According to DFT-r2SCAN, Sn2Si3C2Ge3(11-20) surface (R3m, No. 160) (5.6 Å slab) has a N(E) within ~0.2 eV of E_F of 0.285 states/eV per atom.
According to DFT (LDA), the (11-20) surface of BaSn5 (P6/mmm) (5.3 Å film) (remark: doubtful) has a WF of 3.67 eV.
At the WC level, neutral phosphorus on the indium site (PIn) in InGaP2 (P3m1, No. 156) (36-atom supercell) shows a theoretical occupied-unoccupied gap of 0.071 eV.
According to DFT-PBE, a neutral hydrogen interstitial defect (H_i) in tausonite (SrTiO3) (supercell size: 40 atoms, reference: pure elements) has a formation energy E_f of 3.35 eV.
According to HSE06@PBE, substitutional carbon on the nitrogen site (CN) (site 6 of 8) in Zn4Si3GeN8 (P1, No. 1) (1-in-16 replacement) has a theoretical max. energy gap near E_F of 2.397 eV, a theoretical occupied-unoccupied gap of 1.595 eV, a total magnetization of the cell of 1 μ_B and a highest spin moment of any atom of 0.183 μ_B.
At the RPBE level, the (11-20) surface of GaAlNP (P3m1) (8.6 Å film) (remark: doubtful: it includes the strain energy of another functional's geometry) shows a surface energy per unit area of 0.05 J m⁻².
According to PBEsol+U, ZnO(110) surface (F-43m, No. 216) (4.8 Å slab) (remark: doubtful: it includes the strain energy of another functional's geometry) has a surface energy per unit area of 1.12 J m⁻².
At the DFT-r2SCAN level, MgZn4S2O3 (Cm, No. 8) shows a highest Gamma-point phonon wavenumber of the calculated cell of 547.7 cm^-1 and a mixing energy relative to MgZn4O5 and MgZn4S5 in the Imm2 structure of 57.05 meV per atom.
According to DFT-PBEsol, Ca6CoNiTi2O12 (R32, No. 155) has a magnetic moment of 0.23 μB per atom.
At the DFT-r2SCAN level, ZnCdIn2Al2O8 (Imm2) shows a CBM effective mass of 0.27 mₑ.
At the MACE-MPA-0+D3(BJ) (machine-learned potential) level, the (010) surface of LaSbO4 (Pbcn) (19.4 Å film) shows a surface energy per unit area of 1.33 J m⁻².
At the PW91 level, rutile OsO2(001) surface (9.6 Å slab) shows a WF of 3.92 eV.
At the DFT-PBE level, PtNiSi2(100) surface (Pmn2_1, No. 31) (3.5 Å slab) shows a surface energy per unit area of 1.54 J m⁻².
When TiO2 (rutile, P42/mnm) is measured, the mean surface energy is 2.2 J/m² (calorimetry). At the DFT-PBE level, TiO2-II(100) surface (Pbcn, No. 60) (11.3 Å slab) (remark: doubtful: it includes the strain energy of another functional's geometry) shows a surface energy per unit area of 1.23 J m⁻².
According to r2SCAN+rVV10, a two-dimensional crystal of 3R-WS2 (R3m, No. 160) (N = 2 layers) (remark: doubtful) has an electron affinity (EA) of 3.89 eV.
According to DFT-PBE, NaBiSeTe(11-20) surface (R3m, No. 160) (8.7 Å slab) has a VBM depth below vacuum of 4.88 eV.
According to DFT-r2SCAN, the (100) surface of YCuAs2 (P4/nmm) (5.8 Å film) has a surface energy per unit area of 1.30 J m⁻².
According to DFT-r2SCAN, substitutional fluorine on the oxygen site (FO) (site 1 of 2) in Mg2SiO4 (P-3m1, No. 164) (1-in-24 replacement) has an energy of substitution of 3.01 eV.
At the vdW-DF-cx level, substitutional cobalt on the iron site (CoFe) in Ba-122 (BaFe2As2) (x_Co = 10%) shows a N(E) within ~0.4 eV of E_F of 0.750 states/eV per atom.
According to DFT-r2SCAN, GaH3 (Fd-3m, No. 227) has an average volume per atom of 12.2 A^3/atom.
At the DFT-PBEsol level, Au2O3(010) surface (Fdd2, No. 43) (9.6 Å slab) shows a VBM depth below vacuum of 6.54 eV.
At the vdW-DF2 level, InGa2Al2P5 (R3m) shows a CBM effective mass of 0.14 mₑ.
At the SCAN level, Sn2GeSiO8 (Cmm2, No. 35) shows a theoretical max. energy gap near E_F of 2.053 eV and a theoretical occupied-unoccupied gap of 2.053 eV.
At the r2SCAN+rVV10 level, PbGeF4 (P21) (remark: doubtful: it relaxed to a cell whose proportions differ from the given one's by over 8%) shows a ΔE_f of -2.41 eV atom⁻¹.